Relaxed structures from a DFT study of Ga on Ta's site at the 1/2⟨111⟩ screw dislocation in Ta (Im-3m)

They can include metastable forms and reference structures, such as a clean host or a free molecule. Learned potentials proposed many of the starting structures, and made any amorphous part.

The defect in the dipole's cell (GaTa404), relaxed in PBEsol with the first 222 atoms held:
405
Lattice="20.1175 -20.9409 1.3583 20.1175 20.9409 -1.3583 0 0 8.5265" pbc="T T T"
Ta 20.804 17.443 -1.094
Ta 11.43 10.471 -0.601
Ta 15.443 8.143 -0.408
Ta 23.48 12.792 -0.355
Ta 19.458 5.823 -0.274
Ta 19.456 10.471 -0.34
Ta 19.46 15.12 -0.248
Ta 6.075 5.815 -0.018
Ta 15.485 -1.178 0.117
Ta 10.098 3.543 0.249
Ta 4.705 -1.177 0.336
Ta 10.095 8.146 0.263
Ta 11.452 -3.509 0.509
Ta 14.115 5.815 0.529
Ta 14.104 10.471 0.475
Ta 26.17 12.791 0.496
Ta 11.443 -8.153 0.598
Ta 18.118 8.146 0.607
Ta 22.138 10.472 0.596
Ta 18.118 12.797 0.62
Ta 8.746 1.156 0.714
Ta 4.737 3.485 0.741
Ta 22.138 15.115 0.682
Ta 18.129 3.491 0.756
Ta 7.401 -5.836 0.891
Ta 14.124 1.143 0.868
Ta 18.154 -1.172 1.024
Ta 8.749 5.826 1.104
Ta 18.168 -5.827 1.238
Ta 3.366 -3.504 1.169
Ta 7.351 -1.213 1.179
Ta 22.187 -12.796 1.279
Ta 18.167 -10.471 1.303
Ta 22.187 -8.145 1.292
Ta 14.141 -3.52 1.258
Ta 26.201 -10.47 1.424
Ta 14.135 -8.151 1.41
Ta 12.771 8.145 1.365
Ta 3.385 1.16 1.489
Ta 12.771 3.489 1.484
Ta 16.779 10.472 1.513
Ta 10.095 -5.832 1.634
Ta 10.096 -1.192 1.639
Ta 16.785 5.818 1.579
Ta 20.797 8.15 1.568
Ta 20.796 12.794 1.581
Ta 24.825 15.109 1.56
Ta 20.804 17.443 1.748
Ta 16.803 1.158 1.829
Ta 7.421 3.49 1.853
Ta 6.049 -3.521 2.023
Ta 20.845 -15.119 2.147
Ta 16.823 -3.507 2.117
Ta 12.84 -1.213 2.105
Ta 20.849 -10.471 2.239
Ta 20.847 -5.822 2.173
Ta 11.442 5.825 2.249
Ta 11.43 10.471 2.241
Ta 24.862 -12.799 2.291
Ta 16.826 -8.151 2.261
Ta 2.035 -1.172 2.281
Ta 12.789 -5.837 2.379
Ta 6.066 1.143 2.444
Ta 15.443 8.143 2.435
Ta 28.875 -10.47 2.5
Ta 19.456 10.471 2.502
Ta 23.48 12.792 2.488
Ta 11.444 1.152 2.59
Ta 15.453 3.483 2.594
Ta 19.458 5.823 2.568
Ta 19.46 15.12 2.594
Ta 8.746 -8.153 2.663
Ta 8.739 -3.509 2.764
Ta 6.075 5.815 2.825
Ta 19.502 -3.498 3.03
Ta 15.485 -1.178 2.959
Ta 23.519 -15.124 3.134
Ta 10.098 3.543 3.091
Ta 10.095 8.146 3.105
Ta 19.509 -12.793 3.16
Ta 23.526 -10.471 3.228
Ta 19.508 -8.149 3.173
Ta 15.482 -5.833 3.197
Ta 4.705 -1.177 3.178
Ta 14.104 10.471 3.317
Ta 26.17 12.791 3.339
Ta 27.534 -12.796 3.361
Ta 11.443 -8.153 3.44
Ta 11.452 -3.509 3.352
Ta 14.115 5.815 3.371
Ta 18.118 8.146 3.449
Ta 22.138 10.472 3.438
Ta 18.118 12.796 3.462
Ta 22.138 15.115 3.524
Ta 8.746 1.156 3.556
Ta 4.737 3.485 3.583
Ta 18.129 3.491 3.598
Ta 7.401 -5.836 3.733
Ta 14.124 1.143 3.71
Ta 22.175 -17.45 3.944
Ta 18.154 -1.172 3.866
Ta 8.749 5.826 3.946
Ta 3.366 -3.504 4.011
Ta 7.351 -1.213 4.021
Ta 22.187 -12.796 4.121
Ta 18.167 -10.471 4.145
Ta 22.187 -8.145 4.134
Ta 18.168 -5.827 4.08
Ta 14.141 -3.52 4.1
Ta 12.771 8.145 4.207
Ta 26.201 -10.47 4.266
Ta 14.135 -8.151 4.252
Ta 3.385 1.16 4.331
Ta 12.771 3.489 4.326
Ta 16.785 5.818 4.422
Ta 20.797 8.15 4.41
Ta 16.779 10.472 4.355
Ta 20.796 12.794 4.423
Ta 24.825 15.109 4.402
Ta 10.095 -5.832 4.476
Ta 10.096 -1.192 4.481
Ta 20.804 17.443 4.59
Ta 16.803 1.158 4.671
Ta 7.421 3.49 4.695
Ta 6.049 -3.521 4.865
Ta 12.84 -1.213 4.947
Ta 20.845 -15.119 4.989
Ta 20.846 -5.822 5.015
Ta 16.823 -3.507 4.959
Ta 24.862 -12.799 5.134
Ta 20.849 -10.471 5.081
Ta 16.826 -8.151 5.103
Ta 2.035 -1.172 5.123
Ta 11.441 5.825 5.091
Ta 11.43 10.471 5.083
Ta 12.789 -5.837 5.221
Ta 28.875 -10.47 5.342
Ta 6.066 1.143 5.286
Ta 15.443 8.143 5.277
Ta 19.456 10.471 5.344
Ta 23.48 12.792 5.33
Ta 11.444 1.152 5.432
Ta 15.453 3.483 5.436
Ta 19.458 5.823 5.41
Ta 19.46 15.12 5.436
Ta 8.746 -8.153 5.505
Ta 8.739 -3.509 5.606
Ta 6.075 5.815 5.667
Ta 15.485 -1.178 5.801
Ta 19.502 -3.498 5.872
Ta 10.098 3.543 5.934
Ta 10.094 8.146 5.947
Ta 23.519 -15.124 5.976
Ta 19.509 -12.793 6.002
Ta 19.508 -8.149 6.015
Ta 15.482 -5.833 6.039
Ta 4.705 -1.177 6.02
Ta 23.526 -10.471 6.07
Ta 27.534 -12.796 6.204
Ta 11.452 -3.509 6.194
Ta 14.115 5.815 6.213
Ta 14.104 10.471 6.159
Ta 26.17 12.791 6.181
Ta 11.443 -8.153 6.282
Ta 18.118 8.146 6.291
Ta 22.138 10.472 6.28
Ta 18.118 12.796 6.304
Ta 8.746 1.156 6.398
Ta 4.736 3.485 6.425
Ta 18.129 3.491 6.441
Ta 22.138 15.115 6.365
Ta 7.401 -5.836 6.575
Ta 14.124 1.143 6.553
Ta 18.154 -1.172 6.708
Ta 22.175 -17.45 6.786
Ta 8.749 5.826 6.788
Ta 18.168 -5.827 6.922
Ta 3.366 -3.504 6.854
Ta 14.141 -3.52 6.942
Ta 7.351 -1.213 6.863
Ta 22.187 -12.796 6.963
Ta 18.167 -10.471 6.987
Ta 22.187 -8.145 6.976
Ta 12.771 8.145 7.049
Ta 26.201 -10.47 7.108
Ta 14.135 -8.151 7.094
Ta 3.385 1.16 7.173
Ta 12.771 3.489 7.168
Ta 16.779 10.472 7.197
Ta 24.825 15.109 7.244
Ta 10.095 -5.832 7.318
Ta 10.096 -1.192 7.323
Ta 16.785 5.818 7.263
Ta 20.797 8.15 7.252
Ta 20.796 12.794 7.264
Ta 16.803 1.158 7.513
Ta 7.421 3.49 7.536
Ta 6.049 -3.521 7.707
Ta 20.845 -15.119 7.831
Ta 16.823 -3.507 7.802
Ta 12.839 -1.213 7.789
Ta 20.849 -10.471 7.924
Ta 16.826 -8.151 7.946
Ta 20.847 -5.822 7.858
Ta 11.442 5.825 7.933
Ta 24.862 -12.799 7.976
Ta 2.035 -1.172 7.965
Ta 12.789 -5.837 8.063
Ta 6.066 1.143 8.128
Ta 28.875 -10.47 8.185
Ta 8.746 -8.153 8.347
Ta 11.444 1.152 8.274
Ta 15.453 3.483 8.277
Ta 8.739 -3.509 8.448
Ta 19.502 -3.498 8.715
Ta 23.519 -15.124 8.819
Ta 19.508 -12.793 8.845
Ta 23.526 -10.471 8.913
Ta 19.508 -8.149 8.858
Ta 15.482 -5.833 8.882
Ta 27.534 -12.796 9.046
Ta 22.175 -17.45 9.629
Ta 27.519 10.473 -0.517
Ta 15.442 12.799 -0.405
Ta 23.477 8.154 -0.348
Ta 23.471 3.51 -0.181
Ta 34.261 3.496 -0.153
Ta 19.476 1.162 -0.058
Ta 19.478 19.776 -0.029
Ta 23.502 -1.157 0.097
Ta 27.547 -3.449 0.413
Ta 36.909 -1.156 0.351
Ta 30.19 5.814 0.352
Ta 27.536 -8.136 0.53
Ta 26.167 8.16 0.518
Ta 32.86 1.218 0.566
Ga 30.032 1.282 0.721
Ta 26.14 3.527 0.712
Ta 22.134 5.83 0.679
Ta 31.55 -5.815 0.766
Ta 18.128 17.454 0.77
Ta 31.501 -1.138 0.902
Ta 22.151 1.17 0.905
Ta 32.883 5.801 1.027
Ta 35.565 -3.479 1.094
Ta 26.195 -1.123 1.085
Ta 18.162 -15.116 1.209
Ta 22.181 -3.488 1.154
Ta 28.861 8.159 1.342
Ta 14.125 -12.8 1.412
Ta 26.201 -5.8 1.365
Ta 12.768 12.796 1.366
Ta 35.592 1.185 1.494
Ta 28.783 3.575 1.55
Ta 24.824 10.474 1.491
Ta 10.094 -10.472 1.644
Ta 30.21 -8.139 1.626
Ta 30.226 -3.49 1.61
Ta 24.813 5.841 1.584
Ta 16.786 15.126 1.588
Ta 20.802 3.497 1.725
Ta 24.83 1.182 1.838
Ta 20.827 -19.778 1.896
Ta 34.229 -5.813 1.884
Ta 20.83 -1.167 1.976
Ta 16.817 -17.438 2.062
Ta 34.208 -1.135 2.139
Ta 31.52 3.459 2.077
Ta 31.555 8.137 2.107
Ta 24.866 -3.474 2.163
Ta 28.912 -1.113 2.224
Ta 16.819 -12.794 2.253
Ta 24.865 -8.138 2.306
Ta 27.518 10.474 2.326
Ta 12.787 -10.476 2.438
Ta 38.271 1.171 2.423
Ta 27.497 5.867 2.441
Ta 15.443 12.797 2.436
Ta 28.869 -5.806 2.472
Ta 23.477 8.155 2.495
Ta 27.491 1.218 2.739
Ta 23.478 3.507 2.661
Ta 34.258 3.535 2.687
Ta 32.904 -3.502 2.798
Ta 19.479 1.162 2.785
Ta 19.48 19.775 2.811
Ta 23.514 -1.154 2.94
Ta 19.501 -17.442 2.981
Ta 15.471 -15.112 3.172
Ta 23.526 -5.814 3.164
Ta 36.917 -1.156 3.188
Ta 30.207 5.809 3.18
Ta 15.477 -10.475 3.267
Ta 27.542 -3.476 3.258
Ta 27.537 -8.139 3.371
Ta 33.011 1.206 3.426
Ta 26.17 8.159 3.367
Ta 30.199 1.213 3.502
Ta 22.137 5.828 3.521
Ta 31.551 -5.821 3.608
Ta 26.167 3.519 3.558
Ta 18.132 17.449 3.612
Ta 31.586 -1.218 3.744
Ta 22.158 1.169 3.742
Ta 35.58 -3.488 3.936
Ta 26.21 -1.135 3.926
Ta 32.907 5.823 3.872
Ta 22.186 -3.488 3.996
Ta 18.163 -15.114 4.051
Ta 26.199 -5.808 4.208
Ta 28.869 8.151 4.183
Ta 12.767 12.793 4.209
Ta 14.129 -12.795 4.252
Ta 35.622 1.181 4.345
Ta 24.824 10.474 4.333
Ta 28.848 3.508 4.371
Ta 24.822 5.833 4.429
Ta 16.788 15.124 4.433
Ta 10.096 -10.473 4.487
Ta 30.21 -8.145 4.468
Ta 30.21 -3.518 4.451
Ta 20.804 3.496 4.566
Ta 20.827 -19.777 4.738
Ta 34.233 -5.823 4.729
Ta 24.829 1.175 4.684
Ta 20.832 -1.167 4.817
Ta 16.827 -17.433 4.903
Ta 31.565 3.465 4.92
Ta 31.558 8.139 4.949
Ta 24.867 -3.477 5.006
Ta 34.252 -1.163 4.991
Ta 16.822 -12.791 5.096
Ta 24.863 -8.141 5.149
Ta 28.912 -1.132 5.054
Ta 27.52 10.472 5.168
Ta 12.79 -10.474 5.281
Ta 28.868 -5.816 5.315
Ta 38.276 1.169 5.265
Ta 27.514 5.841 5.272
Ta 23.48 8.153 5.336
Ta 15.442 12.798 5.279
Ta 23.484 3.505 5.5
Ta 34.278 3.525 5.532
Ta 32.904 -3.517 5.644
Ta 19.476 1.161 5.626
Ta 27.515 1.196 5.591
Ta 19.477 19.775 5.656
Ta 19.502 -17.44 5.823
Ta 23.513 -1.16 5.783
Ta 15.479 -15.107 6.017
Ta 23.525 -5.814 6.007
Ta 36.924 -1.166 6.037
Ta 30.207 5.805 6.037
Ta 15.479 -10.472 6.109
Ta 27.539 -3.48 6.094
Ta 27.535 -8.14 6.214
Ta 26.172 8.154 6.207
Ta 32.978 1.184 6.25
Ta 26.16 3.508 6.392
Ta 22.137 5.828 6.363
Ta 31.55 -5.826 6.451
Ta 30.178 1.179 6.462
Ta 18.126 17.451 6.455
Ta 31.584 -1.259 6.567
Ta 22.153 1.168 6.583
Ta 32.904 5.82 6.707
Ta 22.183 -3.489 6.837
Ta 35.568 -3.486 6.785
Ta 26.207 -1.135 6.784
Ta 18.167 -15.113 6.894
Ta 28.864 8.148 7.026
Ta 14.131 -12.794 7.095
Ta 26.199 -5.806 7.052
Ta 12.767 12.796 7.051
Ta 35.608 1.174 7.191
Ta 28.816 3.518 7.223
Ta 24.825 10.472 7.174
Ta 10.096 -10.475 7.328
Ta 30.209 -8.141 7.311
Ta 30.191 -3.507 7.296
Ta 24.818 5.836 7.269
Ta 16.786 15.125 7.273
Ta 20.801 3.498 7.408
Ta 24.797 1.177 7.514
Ta 20.828 -19.778 7.581
Ta 34.229 -5.819 7.571
Ta 16.824 -17.437 7.746
Ta 20.829 -1.167 7.66
Ta 24.866 -3.473 7.848
Ta 34.206 -1.138 7.842
Ta 31.548 3.452 7.751
Ta 31.555 8.139 7.792
Ta 16.822 -12.793 7.939
Ta 28.894 -1.091 7.897
Ta 24.864 -8.138 7.991
Ta 12.789 -10.474 8.123
Ta 38.265 1.168 8.11
Ta 27.509 5.836 8.117
Ta 28.869 -5.807 8.161
Ta 27.424 1.22 8.413
Ta 32.886 -3.494 8.494
Ta 19.5 -17.443 8.666
Ta 23.526 -5.812 8.85
Ta 15.471 -15.113 8.86
Ta 15.478 -10.475 8.952

The defect in the dipole's cell (GaTa404), relaxed in PBEsol with the first 222 atoms held:
405
Lattice="20.1175 -20.9409 1.3583 20.1175 20.9409 -1.3583 0 0 8.5265" pbc="T T T"
Ta 20.804 17.443 -1.094
Ta 27.516 10.471 -0.531
Ta 15.443 8.143 -0.408
Ta 23.48 12.792 -0.355
Ta 19.458 5.823 -0.274
Ta 19.456 10.471 -0.34
Ta 19.46 15.12 -0.248
Ta 6.075 5.815 -0.018
Ta 15.485 -1.178 0.117
Ta 10.098 3.543 0.249
Ta 4.705 -1.177 0.336
Ta 10.095 8.146 0.263
Ta 11.452 -3.509 0.509
Ta 14.115 5.815 0.529
Ta 26.17 12.791 0.496
Ta 11.443 -8.153 0.598
Ta 18.118 8.146 0.607
Ta 22.138 10.472 0.596
Ta 18.118 12.797 0.62
Ta 8.746 1.156 0.714
Ta 4.737 3.485 0.741
Ta 22.138 15.115 0.682
Ta 18.129 3.491 0.756
Ta 7.401 -5.836 0.891
Ta 14.124 1.143 0.868
Ta 8.749 5.826 1.104
Ta 18.167 -15.114 1.217
Ta 18.168 -5.827 1.238
Ta 3.366 -3.504 1.169
Ta 7.351 -1.213 1.179
Ta 22.187 -12.796 1.279
Ta 18.167 -10.471 1.303
Ta 14.141 -3.52 1.258
Ta 14.135 -8.151 1.41
Ta 12.771 8.145 1.365
Ta 3.385 1.16 1.489
Ta 12.771 3.489 1.484
Ta 16.779 10.472 1.513
Ta 24.824 10.471 1.48
Ta 10.094 -10.47 1.628
Ta 10.095 -5.832 1.634
Ta 10.096 -1.192 1.639
Ta 16.785 5.818 1.579
Ta 20.797 8.15 1.568
Ta 20.796 12.794 1.581
Ta 24.825 15.109 1.56
Ta 20.804 17.443 1.748
Ta 16.803 1.158 1.829
Ta 20.829 -19.777 1.908
Ta 7.421 3.49 1.853
Ta 6.049 -3.521 2.023
Ta 20.845 -15.119 2.147
Ta 16.823 -3.507 2.117
Ta 12.84 -1.213 2.105
Ta 20.849 -10.471 2.239
Ta 11.442 5.825 2.249
Ta 16.825 -12.791 2.253
Ta 24.862 -12.799 2.291
Ta 16.826 -8.151 2.261
Ta 2.035 -1.172 2.281
Ta 27.516 10.471 2.311
Ta 12.789 -10.47 2.43
Ta 12.789 -5.837 2.379
Ta 6.066 1.143 2.444
Ta 15.443 8.143 2.435
Ta 19.456 10.471 2.502
Ta 23.48 12.792 2.488
Ta 11.444 1.152 2.59
Ta 15.453 3.483 2.594
Ta 19.458 5.823 2.568
Ta 19.46 15.12 2.594
Ta 8.746 -8.153 2.663
Ta 8.739 -3.509 2.764
Ta 6.075 5.815 2.825
Ta 19.501 -17.442 2.993
Ta 15.485 -1.178 2.959
Ta 23.519 -15.124 3.134
Ta 10.098 3.543 3.091
Ta 10.095 8.146 3.105
Ta 19.509 -12.793 3.16
Ta 19.508 -8.149 3.173
Ta 15.482 -5.833 3.197
Ta 4.705 -1.177 3.178
Ta 15.481 -10.47 3.261
Ta 26.17 12.791 3.339
Ta 27.534 -12.796 3.361
Ta 11.443 -8.153 3.44
Ta 11.452 -3.509 3.352
Ta 14.115 5.815 3.371
Ta 18.118 8.146 3.449
Ta 22.138 10.472 3.438
Ta 18.118 12.796 3.462
Ta 22.138 15.115 3.524
Ta 8.746 1.156 3.556
Ta 4.737 3.485 3.583
Ta 18.129 3.491 3.598
Ta 7.401 -5.836 3.733
Ta 14.124 1.143 3.71
Ta 22.175 -17.45 3.944
Ta 8.749 5.826 3.946
Ta 3.366 -3.504 4.011
Ta 7.351 -1.213 4.021
Ta 18.167 -15.114 4.059
Ta 22.187 -12.796 4.121
Ta 18.167 -10.471 4.145
Ta 18.168 -5.827 4.08
Ta 14.141 -3.52 4.1
Ta 12.771 8.145 4.207
Ta 14.135 -8.151 4.252
Ta 3.385 1.16 4.331
Ta 12.771 3.489 4.326
Ta 24.824 10.471 4.322
Ta 16.785 5.818 4.422
Ta 20.797 8.15 4.41
Ta 16.779 10.472 4.355
Ta 20.796 12.794 4.423
Ta 24.825 15.109 4.402
Ta 10.094 -10.47 4.47
Ta 10.095 -5.832 4.476
Ta 10.096 -1.192 4.481
Ta 20.804 17.443 4.59
Ta 16.803 1.158 4.671
Ta 7.421 3.49 4.695
Ta 20.829 -19.777 4.751
Ta 6.049 -3.521 4.865
Ta 12.84 -1.213 4.947
Ta 20.845 -15.119 4.989
Ta 16.823 -3.507 4.959
Ta 16.824 -12.791 5.095
Ta 24.862 -12.799 5.134
Ta 20.849 -10.471 5.081
Ta 16.826 -8.151 5.103
Ta 2.035 -1.172 5.123
Ta 11.441 5.825 5.091
Ta 12.789 -5.837 5.221
Ta 27.516 10.471 5.153
Ta 12.789 -10.47 5.272
Ta 6.066 1.143 5.286
Ta 15.443 8.143 5.277
Ta 19.456 10.471 5.344
Ta 23.48 12.792 5.33
Ta 11.444 1.152 5.432
Ta 15.453 3.483 5.436
Ta 19.458 5.823 5.41
Ta 19.46 15.12 5.436
Ta 8.746 -8.153 5.505
Ta 8.739 -3.509 5.606
Ta 6.075 5.815 5.667
Ta 19.501 -17.442 5.835
Ta 15.485 -1.178 5.801
Ta 10.098 3.543 5.934
Ta 10.094 8.146 5.947
Ta 23.519 -15.124 5.976
Ta 19.509 -12.793 6.002
Ta 19.508 -8.149 6.015
Ta 15.482 -5.833 6.039
Ta 4.705 -1.177 6.02
Ta 15.481 -10.47 6.103
Ta 27.534 -12.796 6.204
Ta 11.452 -3.509 6.194
Ta 14.115 5.815 6.213
Ta 26.17 12.791 6.181
Ta 11.443 -8.153 6.282
Ta 18.118 8.146 6.291
Ta 22.138 10.472 6.28
Ta 18.118 12.796 6.304
Ta 8.746 1.156 6.398
Ta 4.736 3.485 6.425
Ta 18.129 3.491 6.441
Ta 22.138 15.115 6.365
Ta 7.401 -5.836 6.575
Ta 14.124 1.143 6.553
Ta 22.175 -17.45 6.786
Ta 8.749 5.826 6.788
Ta 18.167 -15.114 6.901
Ta 18.168 -5.827 6.922
Ta 3.366 -3.504 6.854
Ta 14.141 -3.52 6.942
Ta 7.351 -1.213 6.863
Ta 22.187 -12.796 6.963
Ta 18.167 -10.471 6.987
Ta 12.771 8.145 7.049
Ta 14.135 -8.151 7.094
Ta 3.385 1.16 7.173
Ta 12.771 3.489 7.168
Ta 16.779 10.472 7.197
Ta 24.824 10.471 7.163
Ta 24.825 15.109 7.244
Ta 10.094 -10.47 7.313
Ta 10.095 -5.832 7.318
Ta 10.096 -1.192 7.323
Ta 16.785 5.818 7.263
Ta 20.797 8.15 7.252
Ta 20.796 12.794 7.264
Ta 16.803 1.158 7.513
Ta 7.421 3.49 7.536
Ta 20.829 -19.777 7.593
Ta 6.049 -3.521 7.707
Ta 20.845 -15.119 7.831
Ta 16.823 -3.507 7.802
Ta 12.839 -1.213 7.789
Ta 16.824 -12.791 7.938
Ta 20.849 -10.471 7.924
Ta 16.826 -8.151 7.946
Ta 11.442 5.825 7.933
Ta 24.862 -12.799 7.976
Ta 2.035 -1.172 7.965
Ta 12.789 -10.47 8.114
Ta 12.789 -5.837 8.063
Ta 6.066 1.143 8.128
Ta 8.746 -8.153 8.347
Ta 11.444 1.152 8.274
Ta 15.453 3.483 8.277
Ta 8.739 -3.509 8.448
Ta 19.501 -17.442 8.678
Ta 23.519 -15.124 8.819
Ta 19.508 -12.793 8.845
Ta 15.481 -10.47 8.946
Ta 19.508 -8.149 8.858
Ta 15.482 -5.833 8.882
Ta 27.534 -12.796 9.046
Ta 22.175 -17.45 9.629
Ta 11.433 10.471 -0.589
Ta 23.482 8.149 -0.373
Ta 15.445 12.802 -0.383
Ta 34.253 3.51 -0.154
Ta 19.481 1.161 -0.064
Ta 30.226 1.133 -0.023
Ta 19.472 19.777 -0.011
Ta 23.541 -1.161 0.09
Ta 30.21 5.825 0.207
Ta 36.905 -1.158 0.401
Ta 26.172 8.152 0.474
Ta 14.106 10.474 0.481
Ta 27.533 -8.158 0.572
Ta 27.512 -3.582 0.559
Ta 26.164 3.511 0.588
Ta 22.138 5.827 0.65
Ta 32.903 1.201 0.676
Ta 31.551 -5.82 0.844
Ta 18.125 17.454 0.798
Ta 22.16 1.165 0.871
Ta 18.158 -1.173 1.029
Ta 32.905 5.835 0.974
Ta 26.243 -1.159 1.12
Ta 22.191 -3.486 1.171
Ta 35.557 -3.478 1.168
Ta 31.501 -1.134 1.242
Ta 28.863 3.476 1.249
Ta 22.184 -8.146 1.305
Ta 28.862 8.149 1.276
Ta 14.136 -12.79 1.391
Ta 26.199 -10.475 1.44
Ta 26.176 -5.847 1.442
Ta 12.772 12.804 1.401
Ta 35.584 1.173 1.538
Ta 24.825 5.832 1.514
Ta 16.78 15.132 1.615
Ta 30.212 -8.149 1.67
Ta 30.195 -3.532 1.745
Ta 20.806 3.497 1.705
Ta 24.814 1.171 1.758
Ta 34.223 -5.806 1.941
Ta 31.571 3.532 1.885
Ta 20.836 -1.166 1.973
Ta 16.818 -17.439 2.077
Ta 31.56 8.154 2.06
Ta 20.849 -5.819 2.188
Ta 24.873 -3.475 2.208
Ta 24.857 -8.147 2.34
Ta 34.228 -1.143 2.292
Ta 27.518 5.831 2.307
Ta 11.433 10.473 2.253
Ta 28.876 -10.471 2.518
Ta 28.851 -1.178 2.493
Ta 38.265 1.172 2.453
Ta 27.445 1.258 2.534
Ta 23.481 8.149 2.469
Ta 15.445 12.804 2.458
Ta 28.865 -5.826 2.561
Ta 23.478 3.509 2.603
Ta 34.258 3.515 2.688
Ta 19.478 1.163 2.778
Ta 30.254 1.238 2.817
Ta 19.475 19.777 2.832
Ta 32.866 -3.469 2.934
Ta 23.511 -1.153 2.936
Ta 19.505 -3.496 3.039
Ta 30.21 5.843 3.048
Ta 15.484 -15.11 3.167
Ta 23.524 -10.473 3.238
Ta 23.52 -5.811 3.199
Ta 36.913 -1.156 3.244
Ta 26.171 8.155 3.314
Ta 14.107 10.473 3.323
Ta 27.536 -8.146 3.417
Ta 27.538 -3.492 3.379
Ta 26.153 3.536 3.435
Ta 32.936 1.202 3.517
Ta 22.135 5.828 3.492
Ta 18.126 17.454 3.641
Ta 31.556 -5.815 3.69
Ta 22.151 1.171 3.717
Ta 32.911 5.842 3.82
Ta 18.156 -1.172 3.872
Ta 22.189 -3.484 4.013
Ta 35.558 -3.475 4.011
Ta 26.219 -1.121 3.962
Ta 22.186 -8.143 4.149
Ta 31.518 -1.121 4.075
Ta 28.866 3.528 4.1
Ta 28.864 8.156 4.119
Ta 14.137 -12.788 4.232
Ta 12.775 12.801 4.242
Ta 26.2 -10.472 4.282
Ta 26.189 -5.818 4.273
Ta 35.594 1.176 4.381
Ta 24.823 5.839 4.355
Ta 30.213 -8.143 4.51
Ta 20.802 3.5 4.548
Ta 16.782 15.13 4.457
Ta 30.199 -3.493 4.598
Ta 24.808 1.193 4.602
Ta 31.585 3.541 4.731
Ta 34.227 -5.803 4.783
Ta 20.834 -1.164 4.817
Ta 16.823 -17.436 4.919
Ta 31.561 8.157 4.904
Ta 20.85 -5.816 5.03
Ta 24.876 -3.469 5.066
Ta 34.233 -1.143 5.128
Ta 11.433 10.47 5.094
Ta 24.86 -8.142 5.18
Ta 27.522 5.845 5.155
Ta 38.267 1.171 5.296
Ta 23.481 8.15 5.312
Ta 15.446 12.801 5.301
Ta 28.876 -10.47 5.359
Ta 28.877 -5.821 5.395
Ta 28.882 -1.166 5.448
Ta 27.471 1.263 5.361
Ta 23.481 3.509 5.446
Ta 34.263 3.515 5.532
Ta 19.479 1.164 5.622
Ta 30.292 1.27 5.639
Ta 19.472 19.777 5.674
Ta 32.867 -3.467 5.791
Ta 23.514 -1.15 5.771
Ta 19.505 -3.496 5.881
Ta 30.214 5.833 5.897
Ta 15.486 -15.11 6.01
Ta 23.525 -5.812 6.04
Ta 23.526 -10.47 6.08
Ta 36.911 -1.156 6.088
Ta 27.546 -3.518 6.23
Ta 26.173 8.152 6.158
Ta 14.106 10.472 6.165
Ta 27.535 -8.149 6.257
Ta 26.163 3.532 6.284
Ta 22.139 5.827 6.336
Ta 32.936 1.179 6.361
Ta 31.569 -5.841 6.52
Ta 18.123 17.454 6.483
Ta 22.158 1.167 6.559
Ta 18.159 -1.172 6.715
Ta 32.911 5.837 6.662
Ta 26.239 -1.124 6.792
Ta 22.189 -3.486 6.856
Ta 35.555 -3.476 6.853
Ta 31.487 -1.153 6.917
Ta 22.185 -8.144 6.989
Ta 28.867 3.477 6.952
Ta 28.867 8.151 6.961
Ta 14.137 -12.789 7.075
Ta 26.2 -10.473 7.123
Ta 26.196 -5.818 7.119
Ta 12.774 12.798 7.09
Ta 35.585 1.173 7.227
Ta 24.83 5.83 7.2
Ta 16.783 15.128 7.299
Ta 30.214 -8.154 7.354
Ta 30.224 -3.579 7.42
Ta 24.839 1.191 7.447
Ta 20.807 3.496 7.39
Ta 34.231 -5.814 7.624
Ta 31.573 3.512 7.581
Ta 20.842 -1.167 7.66
Ta 31.56 8.154 7.745
Ta 16.82 -17.438 7.761
Ta 20.848 -5.82 7.872
Ta 24.877 -3.489 7.906
Ta 24.858 -8.148 8.017
Ta 34.2 -1.152 7.973
Ta 27.522 5.827 7.998
Ta 38.263 1.17 8.139
Ta 28.876 -10.474 8.201
Ta 28.873 -5.848 8.24
Ga 28.865 -1.347 8.244
Ta 27.501 1.13 8.202
Ta 23.487 3.503 8.289
Ta 32.863 -3.488 8.617
Ta 19.507 -3.497 8.723
Ta 15.484 -15.111 8.853
Ta 23.524 -10.473 8.922
Ta 23.516 -5.821 8.884
